When a surface N atom (bonded to 4 Al; 0.1 Å below the adsorbate-free surface's top heavy atom) beside reacted NF3 (split into N (on N) and 3 × F (on Al)) on clean AlN(10-10) surface (coverage 1.08 per nm²) is calculated with r2SCAN ΔSCF on r2SCAN+rVV10 geometries (remark: its lab check passed, but had no case like this; other products may be lower), the N 1s binding energy (referenced to the vacuum level of the adsorbate-free surface, calibrated to one measured line) is 400.74 eV, the nitrogen 1s core-electron binding energy shift (ΔCEBE) from the same level in the substrate is -0.37 eV, the initial-state N 1s chemical shift referenced to the substrate signal is -0.71 eV and the final-state contribution to the N 1s core-level shift relative to the substrate peak is 0.34 eV.

When a surface N atom (bonded to 3 Si, and to Hf of the adsorbate; 1.7 Å below the adsorbate-free surface's top heavy atom; one of 6 alike) beside the adsorbed product of the step HfCl3* → HfCl2* + Cl* (earlier: HfCl4 dissociates at its bond to Cl) on clean β-Si3N4(0001) surface (coverage 0.67 per nm²) is calculated with r2SCAN ΔSCF on r2SCAN+rVV10 geometries (remark: its lab check passed, but had no case like this; the surface is metastable, as it has a lower form; the product may have lower forms), the N 1s binding energy (referenced to the vacuum level of the adsorbate-free surface, calibrated to one measured line) is 402.98 eV, the nitrogen 1s core-electron binding energy shift (ΔCEBE) from the same level in the substrate is 0.34 eV, the initial-state N 1s chemical shift referenced to the substrate signal is 0.54 eV and the final-state contribution to the N 1s core-level shift relative to the substrate peak is -0.20 eV.

When an N atom (in C10H24N3W; bonded to C and W; one of 2 alike) of the adsorbed product of the step O-H* + W(NtBu)2(NMe2)2 → O-W(NtBu)2(NMe2)* + HNMe2 on hydroxylated α-cristobalite SiO2(101) (single silanols, 4.9 OH/nm²) (coverage 0.61 per nm²) is calculated with HSE06 ΔSCF on r2SCAN+rVV10 geometries (remark: its lab check passed, but had no case like this; the product may have lower forms), the N 1s binding energy (referenced to the vacuum level of the adsorbate-free surface, calibrated to one measured line) is 402.75 eV.

We ran RPBE ΔSCF on r2SCAN+rVV10 geometries on an N atom (bonded to H and 2 C, and to Si of the surface) of intact adsorbed HNEtMe on clean (010) face of orthorhombic NiSi (Pnma, shortest axis b) (coverage 0.89 per nm²) (remark: its lab check passed, but had no case like this; the thin slab distorts; the surface is metastable, as it has a lower form) and found that its N 1s core-level binding energy (CLBE, Fermi-level reference, aligned to one measured peak) is 400.90 eV.